Simulation summary

| Formula | System | Functional | Remark | Result |
|---|---|---|---|---|
| bare cubic TaN(100), distorted | (benzene)(1,3-cyclohexadiene)ruthenium adsorbed, 1.54 nm² cell, gas at 10 Pa | transition-state theory on r²SCAN+rVV10 | not checked against measurements; a structure isn't fully relaxed; crowded by its periodic images; the adsorbed molecule has a nearly broken bond; the ideal slab's distortion is peculiar to this cell | log10 of the fractional coverage of physisorbed or chemisorbed intact molecules in equilibrium with the gas at 250 °C, not counting reactions 0.0 |
| amorphous Al2O3 with 7.2 OH per nm², carrying the product of O-H* + Ru(EtCp)(dmpd) → O-Ru(EtCp)* + Hdmpd | reaction Ru(EtCp)* + H2 → RuH(EtCp)* + H* (with that H on an atom that held the fragment), 1.11 nm² cell | optB88-vdW//r²SCAN+rVV10 | not checked against measurements; a bond of the adsorbed molecule is much longer than in the gas; one patch of a glass that a learned potential made; the slab has a lower form | energy barrier with respect to the adsorbed state 0.80 eV |
| amorphous HfO2 with 6.7 OH per nm² | reaction O-H* + Hf(NMe2)4 → O-Hf(NMe2)3* + HNMe2 (Hf(NMe2)4 = tetrakis(dimethylamido)hafnium) at a full inhibitor layer of butanoic acid (bound by nPrCOOH + OH* → C4H7O2* + H2O; 5.0 per nm²), 1.19 nm² cell | optB88-vdW//r²SCAN+rVV10 | not checked against measurements; from a constrained structure, not a true saddle; one patch of a glass that a learned potential made | E_TS relative to the separated reactants 5.27 eV; energy barrier with respect to the adsorbed state 6.24 eV; E_TS(inhibited) − E_TS(uninhibited), each at its best site 7.29 eV |
| Si0.5Ge0.5(100) with Si-OH and Ge-H on every dimer, zigzagging between the two sides of the row | reaction O-H* + MoF6 → O-MoF5* + HF, 1.22 nm² cell | HSE06-D3(BJ)//r²SCAN+rVV10 | not checked against measurements; one random arrangement of the alloy | net reaction energy with reactants and products at infinite separation -1.00 eV |
| α-cristobalite SiO2(101) with 4.9 single silanols per nm² | reaction O-H* + Hf(MeCp)2Me(OMe) → O-Hf(MeCp)2Me* + MeOH (Hf(MeCp)2Me(OMe) = methoxo(methyl)bis(methylcyclopentadienyl)hafnium), 1.63 nm² cell, gas at 10 Pa | transition-state theory on ωB97M-V//r²SCAN+rVV10 | r2SCAN+rVV10 missed its lab check on sticking probabilities | Arrhenius activation energy for reaction from the adsorbed state (250 °C) 0.32 eV; log k (base 10, k in s⁻¹) for the surface reaction from the adsorbed state at 250 °C 7.7; log10 k_r (reverse reaction, k_r in s⁻¹) at 250 °C 3.6; log10 of the probability of reaction per gas-surface collision at 250 °C -1.4 |
| clean TiN (100) facet | bis(ethylcyclopentadienyl)ruthenium adsorbed on a full inhibitor layer of ethanethiol (bound by EtSH → C2H5S* + ½ H2; 5.0 per nm²), 1.78 nm² cell, gas at 10 Pa | transition-state theory on r²SCAN+rVV10 | not checked against measurements; with estimated vibrations | log10 of the fractional coverage of physisorbed or chemisorbed intact molecules in equilibrium with the gas at 250 °C, not counting reactions -9.0 |
| ruthenium (0001) surface with an ordered (2×2) oxygen adlayer in hcp hollows at 1/4 monolayer coverage | reaction [C6H5N]* + Hf(NMe2)4 → NMe2* + [C6H5N]Hf(NMe2)3 (Hf(NMe2)4 = tetrakis(dimethylamido)hafnium) at a full inhibitor layer of aniline (bound by aniline → C6H6N* + ½ H2; 4.0 per nm²), less one molecule per cell,, 1.76 nm² cell | optB88-vdW//r²SCAN+rVV10 | not checked against measurements; the top may be a constrained point on the way into the layer | E_TS relative to the separated reactants 1.29 eV; energy barrier with respect to the adsorbed state 2.61 eV |
| W (110), bare | WF6 adsorbed, 1.13 nm² cell | optB88-vdW//r²SCAN+rVV10 | not checked against measurements; a lower, reacted state exists | adsorption energy for molecular (undissociated) adsorption, negative if favorable -1.75 eV |